Simulation summary

Q: What does LAK on r2SCAN geometries give for an O atom (bonded to 3 Ga at 1.83 to 1.84 Å) in a-InGaZnO₄ (cooling rate 3 K/ps) (no defects, quench #4) (remark: such values missed their lab check; a learned potential made the glass)?
A: The ¹⁷O quadrupolar coupling constant C_Q is 4.79 MHz.